Relaxed structures from a DFT study of interstitial O at the As core of the Frank partial of vacancy type in GaAs (F-43m)

They can include metastable forms and reference structures, such as a clean host or a free molecule. Learned potentials proposed many of the starting structures, and made any amorphous part.

The defect in the dipole's cell (As308Ga308O), relaxed in r2SCAN:
617
Lattice="21.3215 -21.2769 -1.8854 20.0624 21.2769 1.9412 0 0 16.0337" pbc="T T T"
As 23.974 -11.876 0.049
Ga 26.288 -11.036 0.033
As 26.293 -8.581 0.032
Ga 28.541 -7.618 0.01
As 33.066 -7.441 0.027
Ga 7.871 -6.638 0.049
Ga 35.273 -6.254 0.048
As 28.514 -5.21 0.021
Ga 24.004 -4.543 0.039
As 7.923 -4.186 0.045
Ga 30.555 -3.881 0.031
As 35.277 -3.731 0.046
Ga 3.36 -2.967 0.024
As 24.096 -2.109 0.04
Ga 29.542 -1.7 0.034
Ga 26.362 -1.229 0.02
As 3.509 -0.478 0.016
Ga 12.488 -0.539 0.025
As 37.706 -0.354 0.046
Ga 8.463 -0.11 0.014
As 19.111 -18.343 0.089
Ga 21.5 -17.581 0.093
As 21.591 -15.117 0.072
Ga 23.949 -14.34 0.063
Ga 16.95 -14.093 0.074
As 17.002 -11.626 0.068
Ga 19.347 -10.941 0.063
Ga 12.434 -10.377 0.056
As 19.376 -8.49 0.062
As 12.434 -7.92 0.053
Ga 21.698 -7.75 0.05
Ga 14.785 -7.314 0.077
As 21.702 -5.304 0.053
As 14.787 -4.858 0.094
Ga 17.148 -4.295 0.068
Ga 10.288 -3.583 0.095
Ga 37.637 -2.85 0.052
As 17.176 -1.87 0.085
Ga 19.508 -1.161 0.062
As 12.618 1.909 0.332
As 10.37 -1.307 0.841
Ga 9.456 7.626 1.82
As 7.338 6.242 1.946
As 14.116 7.67 1.915
As 9.52 10.072 1.879
As 16.316 11.039 1.945
Ga 11.685 11.354 1.91
Ga 29.691 -10.621 2.039
As 22.841 -8.585 2.05
As 29.762 -8.159 2.038
Ga 25.149 -7.765 2.038
Ga 31.891 -6.777 2.04
As 25.15 -5.314 2.038
Ga 27.41 -4.39 2.023
As 31.886 -4.27 2.037
As 4.484 -3.855 2.036
Ga 6.865 -3.182 2.036
Ga 34.053 -2.932 2.044
As 27.73 -1.959 2.026
Ga 22.975 -1.247 2.041
As 7.03 -0.675 2.024
As 34.063 -0.307 2.036
Ga 4.742 0.286 2.045
Ga 38.955 0.453 2.044
Ga 31.874 0.993 2.027
As 22.987 1.181 2.045
Ga 25.298 1.954 2.031
As 4.909 2.805 2.012
As 32.161 3.474 2.019
Ga 34.546 4.031 2.021
As 25.309 4.36 2.024
Ga 27.655 4.929 2.02
Ga 20.855 5.311 2.033
As 34.658 6.516 2.009
As 27.735 7.361 2.004
As 20.863 7.749 1.991
Ga 30.114 7.869 2.006
Ga 23.177 8.484 1.995
Ga 16.362 8.601 1.961
As 30.133 10.324 1.998
As 23.197 10.924 1.98
Ga 25.537 11.604 1.988
Ga 18.624 11.875 1.962
As 25.567 14.045 1.981
As 18.64 14.328 1.952
Ga 20.982 15.105 1.963
As 21.045 17.564 1.954
As 22.673 -18.409 2.112
Ga 17.94 -17.489 2.091
As 25.128 -15.145 2.078
As 18.066 -15.009 2.076
Ga 20.427 -14.275 2.075
Ga 27.466 -14.27 2.069
As 20.481 -11.812 2.064
As 27.474 -11.774 2.053
As 13.548 -11.328 2.055
Ga 22.816 -11.043 2.054
Ga 15.895 -10.698 2.067
As 15.913 -8.242 2.064
As 8.983 -7.571 2.055
Ga 18.259 -7.604 2.062
Ga 11.359 -7.026 2.091
As 18.275 -5.165 2.063
As 11.355 -4.591 2.098
Ga 20.592 -4.446 2.055
Ga 13.677 -3.916 2.108
As 20.661 -2.007 2.052
As 13.674 -1.433 2.128
Ga 16.077 -1.054 2.131
As 16.153 1.349 2.112
Ga 18.448 2.116 2.079
Ga 7.257 3.677 2.086
As 18.566 4.542 2.055
Ga 14.055 5.278 2.125
As 11.614 4.82 2.461
As 10.866 6.906 3.658
Ga 12.915 8.301 3.89
As 12.897 10.729 3.915
Ga 15.138 11.785 3.947
As 15.149 14.259 3.939
As 17.501 17.602 3.945
As 19.973 20.878 3.937
As 26.278 -8.574 4.048
Ga 28.512 -7.583 4.032
As 33.075 -7.467 4.037
As 28.496 -5.185 4.038
Ga 24.006 -4.541 4.041
Ga 30.551 -3.88 4.04
As 35.276 -3.735 4.045
Ga 3.341 -2.972 4.03
As 24.1 -2.108 4.041
Ga 29.541 -1.697 4.02
Ga 26.366 -1.229 4.035
As 3.446 -0.483 4.021
As 37.704 -0.354 4.045
Ga 1.13 0.393 4.009
As 30.536 0.497 4.036
Ga 35.358 0.514 4.03
As 26.402 1.151 4.041
Ga 21.853 2.023 4.043
As 8.439 2.556 4.013
As 35.62 3.044 4.027
Ga 10.815 3.145 3.981
Ga 3.743 3.652 4.016
As 28.743 4.117 4.041
As 21.927 4.456 4.046
Ga 31.131 4.479 4.035
Ga 24.235 5.194 4.046
As 31.219 6.936 4.015
Ga 33.581 7.488 4.01
As 24.283 7.622 4.001
As 17.469 7.81 3.986
Ga 26.623 8.276 3.987
Ga 19.765 8.602 3.996
As 26.651 10.707 3.986
As 19.76 11.045 3.973
Ga 29.026 11.253 4
Ga 22.086 11.798 3.981
As 22.117 14.25 3.972
Ga 24.47 14.956 3.983
Ga 17.47 15.135 3.953
Ga 19.873 18.4 3.954
As 19.101 -18.343 4.102
Ga 21.488 -17.581 4.112
As 21.581 -15.117 4.085
Ga 23.936 -14.338 4.078
Ga 16.946 -14.102 4.077
As 23.959 -11.873 4.064
As 17.001 -11.635 4.064
Ga 26.27 -11.032 4.053
Ga 19.345 -10.945 4.065
Ga 12.454 -10.422 4.068
As 19.377 -8.494 4.059
As 12.471 -7.984 4.067
Ga 21.698 -7.752 4.053
Ga 14.809 -7.336 4.069
Ga 7.868 -6.651 4.054
Ga 35.274 -6.261 4.054
As 21.706 -5.306 4.051
As 14.826 -4.883 4.074
Ga 17.182 -4.315 4.082
As 7.896 -4.185 4.054
Ga 10.274 -3.689 4.133
Ga 37.634 -2.849 4.059
As 17.252 -1.893 4.093
Ga 19.562 -1.16 4.066
Ga 8.193 0.007 4.098
As 19.547 1.273 4.082
Ga 15.042 2.19 4.107
As 15.217 4.565 4.104
Ga 17.485 5.387 4.055
Ga 12.649 -0.72 4.309
As 12.68 1.754 4.621
As 10.308 -1.273 4.791
Ga 28.617 1.827 4.795
As 9.623 9.848 5.836
As 7.401 6.138 5.913
Ga 9.654 7.284 5.875
As 14.027 7.607 5.938
Ga 11.688 11.313 5.922
Ga 27.507 -14.328 6.042
As 27.496 -11.814 6.03
Ga 29.73 -10.684 5.951
As 29.776 -8.202 6.001
Ga 25.137 -7.751 6.046
Ga 31.891 -6.788 6.035
As 25.142 -5.303 6.049
Ga 27.401 -4.374 6.041
As 31.887 -4.274 6.043
As 4.458 -3.867 6.041
As 27.74 -1.948 6.04
As 34.127 -0.338 6.046
Ga 4.647 0.313 6.034
Ga 31.936 0.871 6.036
As 22.944 1.169 6.043
Ga 25.225 1.914 6.033
As 4.969 2.803 6.014
As 32.158 3.409 6.027
Ga 7.403 3.589 6.04
Ga 34.531 4.019 6.028
As 25.352 4.34 6.029
Ga 27.682 5.06 6.025
As 34.655 6.506 6.016
As 27.719 7.454 6.011
As 20.869 7.739 6.001
Ga 30.115 7.881 6.014
Ga 23.183 8.482 6.004
Ga 16.29 8.553 5.978
As 30.143 10.33 6.005
As 23.195 10.92 5.988
As 16.297 11.004 5.958
Ga 25.541 11.581 5.996
Ga 18.606 11.855 5.973
As 25.566 14.029 5.988
As 18.628 14.313 5.962
Ga 20.971 15.095 5.971
As 21.031 17.556 5.964
As 22.692 -18.41 6.114
Ga 17.932 -17.487 6.101
As 25.143 -15.152 6.071
As 18.058 -15.006 6.087
Ga 20.417 -14.272 6.084
As 20.471 -11.807 6.074
As 13.553 -11.348 6.076
Ga 22.804 -11.037 6.064
Ga 15.902 -10.722 6.069
As 22.832 -8.579 6.06
As 15.928 -8.274 6.059
As 8.975 -7.589 6.062
Ga 18.271 -7.629 6.07
Ga 11.361 -7.111 6.074
As 18.297 -5.194 6.07
As 11.402 -4.688 6.07
Ga 20.607 -4.46 6.061
Ga 13.742 -4.058 6.117
Ga 6.832 -3.209 6.059
Ga 34.068 -2.951 6.052
As 20.682 -2.024 6.062
Ga 22.987 -1.258 6.051
Ga 16.189 -1.046 6.114
As 6.895 -0.683 6.071
Ga 38.936 0.453 6.059
Ga 18.431 2.109 6.1
As 11.908 3.792 6.14
As 18.521 4.538 6.083
Ga 13.982 5.189 6.082
Ga 20.823 5.299 6.051
As 13.847 -1.619 6.216
As 16.103 1.366 6.156
Ga 28.616 1.826 7.267
As 10.316 -1.256 7.366
As 10.919 6.639 7.819
Ga 12.807 8.227 7.928
As 12.889 10.68 7.927
As 15.142 14.249 7.948
Ga 26.279 -11.03 8.023
As 26.283 -8.574 8.038
Ga 28.531 -7.612 8.009
As 33.07 -7.466 8.043
As 28.505 -5.205 8.031
Ga 30.55 -3.883 8.044
Ga 10.282 -3.687 7.999
Ga 3.339 -2.972 8.043
Ga 29.54 -1.699 8.047
Ga 26.364 -1.225 8.04
As 3.443 -0.484 8.043
Ga 8.241 0.061 8.015
Ga 1.129 0.393 8.024
As 30.534 0.497 8.035
As 26.402 1.154 8.028
As 35.615 3.044 8.037
Ga 3.776 3.647 8.01
As 28.742 4.118 8.011
As 21.936 4.45 8.044
Ga 31.13 4.476 8.016
Ga 24.24 5.192 8.017
As 31.219 6.931 8.015
Ga 33.583 7.474 8.022
As 24.28 7.619 8.013
As 17.453 7.785 7.986
Ga 26.62 8.269 8.033
Ga 19.752 8.584 7.994
As 26.646 10.699 8.011
As 19.752 11.03 7.98
Ga 29.02 11.237 8.009
Ga 15.12 11.768 7.955
Ga 22.078 11.788 7.989
As 22.109 14.239 7.979
Ga 24.461 14.943 7.986
Ga 17.462 15.13 7.962
As 17.493 17.599 7.954
Ga 19.864 18.399 7.964
As 19.955 20.877 7.957
As 19.104 -18.341 8.106
Ga 21.492 -17.581 8.107
As 21.583 -15.116 8.085
Ga 23.941 -14.339 8.07
Ga 16.947 -14.096 8.091
As 23.965 -11.873 8.059
As 17 -11.63 8.084
Ga 19.344 -10.945 8.081
Ga 12.442 -10.437 8.083
As 19.376 -8.495 8.08
As 12.465 -7.997 8.081
Ga 21.695 -7.751 8.068
Ga 14.825 -7.415 8.074
Ga 7.868 -6.658 8.064
Ga 35.271 -6.264 8.065
As 21.704 -5.305 8.071
As 14.865 -4.99 8.08
Ga 24.004 -4.541 8.057
Ga 17.202 -4.346 8.08
As 7.904 -4.192 8.059
As 35.275 -3.738 8.064
Ga 37.633 -2.852 8.072
As 24.101 -2.108 8.059
As 17.288 -1.925 8.094
Ga 19.59 -1.18 8.081
As 37.701 -0.356 8.07
Ga 35.355 0.513 8.062
As 19.6 1.253 8.064
Ga 21.89 2.017 8.06
As 8.575 2.632 8.072
As 15.082 4.534 8.144
Ga 17.384 5.357 8.08
Ga 12.606 -0.745 8.173
Ga 15.002 2.138 8.231
Ga 10.95 3.466 8.444
As 12.656 1.622 8.998
Ga 9.566 7.458 9.689
As 7.4 6.15 9.927
As 14.095 7.674 9.931
As 9.569 9.95 9.854
Ga 11.686 11.319 9.918
Ga 27.466 -14.264 9.995
As 27.472 -11.772 10.025
Ga 29.696 -10.636 9.971
As 29.764 -8.171 10.019
Ga 25.145 -7.763 10.05
Ga 31.889 -6.782 10.042
As 11.35 -4.601 10.044
Ga 27.406 -4.387 10.039
As 31.884 -4.274 10.049
As 4.479 -3.859 10.044
As 27.726 -1.957 10.047
As 7.022 -0.683 10.048
Ga 4.739 0.292 10.018
Ga 31.871 0.992 10.046
Ga 25.313 1.95 10.049
As 4.982 2.797 10.021
As 32.159 3.472 10.037
Ga 34.543 4.028 10.042
As 25.311 4.355 10.039
Ga 27.655 4.922 10.036
Ga 20.834 5.306 10.041
As 34.656 6.512 10.034
As 27.732 7.352 10.02
As 20.854 7.743 10.01
Ga 30.111 7.855 10.022
Ga 23.17 8.478 10.013
Ga 16.344 8.588 9.986
As 30.131 10.306 10.014
As 23.191 10.918 9.998
As 16.311 11.027 9.965
Ga 25.533 11.596 10.004
Ga 18.617 11.866 9.98
As 25.562 14.039 9.994
As 18.633 14.32 9.969
Ga 20.974 15.098 9.98
As 21.03 17.557 9.971
As 22.683 -18.411 10.112
Ga 17.938 -17.486 10.109
As 25.131 -15.151 10.069
As 18.064 -15.005 10.097
Ga 20.425 -14.273 10.091
As 20.478 -11.809 10.084
As 13.548 -11.336 10.096
Ga 22.813 -11.04 10.067
Ga 15.9 -10.718 10.095
As 22.837 -8.582 10.069
As 15.921 -8.271 10.102
As 8.97 -7.59 10.067
Ga 18.265 -7.623 10.089
Ga 11.339 -7.039 10.053
As 25.146 -5.312 10.057
As 18.29 -5.186 10.098
Ga 20.603 -4.457 10.082
Ga 13.731 -4.149 10.069
Ga 6.862 -3.193 10.062
Ga 34.051 -2.933 10.059
As 20.683 -2.02 10.093
As 13.793 -1.745 10.08
Ga 22.992 -1.253 10.072
Ga 16.138 -1.111 10.079
As 34.06 -0.307 10.056
Ga 38.951 0.454 10.071
As 23.009 1.174 10.061
As 16.277 1.296 10.095
Ga 18.541 2.101 10.072
Ga 7.413 3.567 10.053
As 18.539 4.529 10.059
Ga 13.982 5.291 10.184
As 11.593 4.704 10.7
As 10.305 -1.263 11.276
As 12.798 1.468 11.476
As 10.835 6.885 11.685
Ga 12.903 8.265 11.924
As 12.892 10.702 11.937
Ga 26.276 -11.034 12.042
Ga 28.519 -7.592 12.023
As 33.07 -7.458 12.048
As 28.5 -5.192 12.044
Ga 10.243 -3.565 12.018
Ga 3.356 -2.972 12.049
Ga 29.539 -1.698 12.032
Ga 12.559 -0.895 12.019
As 3.506 -0.485 12.041
Ga 1.17 0.389 12.027
Ga 15.105 2.129 12.029
As 35.619 3.044 12.048
Ga 3.755 3.641 11.997
As 21.925 4.45 12.049
As 31.217 6.932 12.034
Ga 33.579 7.483 12.04
As 24.28 7.618 12.016
As 17.453 7.788 12.006
Ga 26.62 8.269 12.002
Ga 19.751 8.591 12.016
As 26.645 10.698 12.001
As 19.753 11.035 11.991
Ga 29.019 11.238 12.012
Ga 15.131 11.77 11.965
Ga 22.08 11.792 11.999
As 15.146 14.247 11.957
As 22.113 14.244 11.987
Ga 24.466 14.951 11.998
Ga 17.466 15.128 11.971
As 17.498 17.597 11.963
Ga 19.869 18.396 11.975
As 19.968 20.875 11.973
As 19.108 -18.341 12.114
Ga 21.496 -17.582 12.116
As 21.588 -15.118 12.095
Ga 23.944 -14.339 12.076
Ga 16.948 -14.098 12.103
As 23.965 -11.874 12.071
As 17 -11.63 12.102
Ga 19.346 -10.944 12.091
Ga 12.436 -10.38 12.089
As 26.282 -8.577 12.053
As 19.376 -8.493 12.094
As 12.439 -7.927 12.085
Ga 21.698 -7.753 12.079
Ga 14.802 -7.362 12.106
Ga 7.863 -6.655 12.07
Ga 35.274 -6.258 12.067
As 21.705 -5.307 12.086
As 14.818 -4.927 12.123
Ga 24.007 -4.546 12.068
Ga 17.168 -4.327 12.099
As 7.897 -4.201 12.065
Ga 30.551 -3.88 12.051
As 35.276 -3.734 12.061
Ga 37.636 -2.85 12.076
As 24.099 -2.112 12.077
As 17.22 -1.906 12.113
Ga 19.54 -1.173 12.089
Ga 26.365 -1.234 12.064
As 37.704 -0.354 12.069
Ga 8.347 -0.016 12.074
As 30.531 0.497 12.055
Ga 35.357 0.514 12.051
As 26.397 1.146 12.069
As 19.585 1.26 12.092
Ga 21.88 2.017 12.059
As 8.562 2.542 12.089
As 28.741 4.112 12.06
As 15.195 4.516 12.113
Ga 31.128 4.476 12.054
Ga 24.232 5.19 12.056
Ga 17.461 5.361 12.072
Ga 11.031 2.972 12.34
Ga 28.612 1.825 12.82
Ga 9.519 7.398 13.77
As 9.583 9.923 13.824
Ga 7.319 3.685 13.929
As 7.322 6.216 13.885
Ga 11.686 11.328 13.928
As 27.483 -11.783 14.045
Ga 29.708 -10.648 13.965
As 29.77 -8.176 14.013
Ga 31.89 -6.774 14.048
Ga 4.781 0.285 14.042
As 4.954 2.801 14.003
As 32.158 3.41 14.046
As 25.347 4.339 14.045
Ga 27.678 5.059 14.041
As 34.656 6.508 14.043
As 13.999 7.511 13.965
As 27.718 7.455 14.028
As 20.873 7.737 14.014
Ga 30.114 7.882 14.031
Ga 16.262 8.517 13.999
Ga 23.185 8.482 14.019
As 30.136 10.332 14.023
As 23.195 10.919 14.005
As 16.283 10.979 13.976
Ga 25.539 11.58 14.011
Ga 18.597 11.844 13.99
As 25.563 14.027 14.002
As 18.626 14.305 13.978
Ga 20.971 15.093 13.989
As 21.04 17.555 13.979
As 22.689 -18.41 14.123
Ga 17.94 -17.487 14.117
As 25.134 -15.148 14.083
As 18.067 -15.007 14.106
Ga 20.429 -14.274 14.1
Ga 27.472 -14.279 14.056
As 20.481 -11.81 14.094
As 13.543 -11.318 14.092
Ga 22.816 -11.042 14.081
Ga 15.894 -10.7 14.105
As 22.841 -8.584 14.081
As 15.909 -8.247 14.115
Ga 25.15 -7.764 14.065
As 8.97 -7.572 14.079
Ga 18.256 -7.613 14.097
Ga 11.325 -6.968 14.08
As 25.151 -5.313 14.07
As 18.271 -5.175 14.107
As 11.314 -4.515 14.069
Ga 20.587 -4.454 14.089
Ga 27.411 -4.389 14.058
As 31.886 -4.264 14.056
Ga 13.674 -3.987 14.108
As 4.482 -3.861 14.057
Ga 6.866 -3.21 14.072
Ga 34.069 -2.947 14.067
As 20.647 -2.018 14.098
As 27.745 -1.959 14.061
As 13.673 -1.544 14.112
Ga 22.962 -1.257 14.077
Ga 16.061 -1.042 14.095
As 7.066 -0.714 14.075
As 34.124 -0.336 14.064
Ga 38.953 0.454 14.074
Ga 31.933 0.872 14.055
As 22.932 1.17 14.078
As 16.123 1.363 14.102
Ga 25.216 1.911 14.062
Ga 18.44 2.105 14.08
Ga 34.531 4.021 14.05
As 18.539 4.534 14.083
Ga 20.835 5.298 14.057
Ga 14.013 5.066 14.158
As 12.04 3.528 14.548
Ga 28.613 1.829 15.292
As 10.682 7.044 15.84
As 12.879 10.699 15.944
Ga 1.173 0.389 16.031
O 9.129 1.623 15.97
Ga 3.76 3.65 16.006
As 28.74 4.122 16.029
Ga 31.129 4.481 16.034
Ga 24.239 5.192 16.033
As 31.218 6.938 16.034
Ga 33.578 7.495 16.039
As 24.283 7.621 16.029
As 17.475 7.805 15.997
Ga 12.866 8.257 15.952
Ga 26.623 8.276 16.049
Ga 19.77 8.6 16.007
As 26.65 10.707 16.028
As 19.761 11.042 15.996
Ga 29.024 11.253 16.026
Ga 15.122 11.775 15.969
Ga 22.086 11.797 16.005
As 22.117 14.248 15.995
As 15.142 14.254 15.964
Ga 24.471 14.952 16.003
Ga 17.465 15.132 15.977
As 17.501 17.601 15.969
Ga 19.876 18.399 15.979
As 19.98 20.877 15.971
As 30.532 0.498 16.054
Ga 35.359 0.514 16.076
As 26.399 1.151 16.051
As 19.539 1.271 16.098
Ga 21.847 2.019 16.087
Ga 15.01 2.122 16.146
As 35.622 3.044 16.054
As 8.519 3.269 16.056
As 21.934 4.452 16.06
Ga 17.465 5.386 16.096
As 15.216 4.52 16.171
Ga 10.621 4.646 16.194
